When Mg3SnSi2N6 [P31m] (-1% (11-20) biaxial strain) is calculated with PBE, the length of lattice vector c is 5.317 Å, the D_calc is 3.882 g cm⁻³, the avg. NN distance rNN is 1.847 Å, the shortest bond length from Sn to its first coordination sphere is 2.003 Å, the maximum first-shell Sn–neighbour separation r_max is 2.250 Å and the ε⊥ (normal to the (11-20) plane) is 0.660 %.